DFT results

Compound, Symmetry, System, Theory, Remark, Result
ordered In0.25Ga0.25Al0.5Sb, #115, -, PBEsol, -, hole effective mass (harmonic mean over directions) 0.085 mₑ; isotropic shear modulus μ (Hill approximation) 26.84 GPa; Young's modulus E in the Hill approximation 68.43 GPa; single-crystal elastic constant C11 91.85 GPa; single-crystal elastic constant C12 22.04 GPa
ZrAuCu4, F-43m, -, OFR2, -, volume per atom 13.6 Å3/atom
ordered TiSi0.75Ge0.25, #12, -, OFR2, -, DOS within ~0.2 eV of E_F 0.548 states/eV per atom
Ga4NP2As, #8, "(001)-plane biaxial strain: +2.4%, cell clamped out of plane", PBEsol, -, strain energy E_s 13.60 meV/atom; average in-plane stress (tensile positive) 4.743 GPa
InSbTe3, #11, -, HSE06, doubtful, theoretical smallest direct gap 0.972 eV
Na2AgAsS4, #82, -, PBEsol, -, lowest optical phonon frequency at Γ (imaginary shown as negative) 37.85 cm⁻¹
Mo2CuAl, #123, -, PBEsol, -, lowest optical phonon frequency at Γ (imaginary shown as negative) 140.7 cm⁻¹
SrRhF6, #148, using the CaRhF6 cell parameters, N12, -, theoretical band-gap energy 0.00 eV
A15 V3Au, #223, -, PBEsol+SOC, -, DOS within ~0.4 eV of E_F 1.432 states/eV per atom
KHCl2, I4/mcm, -, r²SCAN+D3(BJ), -, volume per atom 22.7 Å3/atom
Au5Al3, #65, -, optB86b-vdW, -, theoretical band-gap energy 0.00 eV
CuSn2, Fm-3m, -, PBEsol, -, room-temperature resistivity 7.0 uOhm cm
BeZn2Te3, #156, under an applied pressure of 1 GPa, HSE06, -, theoretical smallest direct gap 2.771 eV
ordered K0.5Rb0.5AgO2, #38, under an applied pressure of 5 GPa, r2SCAN, without LO-TO splitting, ω_max(Γ) 619 cm⁻¹
Ba2NiLi, #160, -, vdW-DF-C09, -, E_form 0.15 eV/atom
Ti5Mo3, #65, -, PBEsol, -, bulk elastic modulus 161 GPa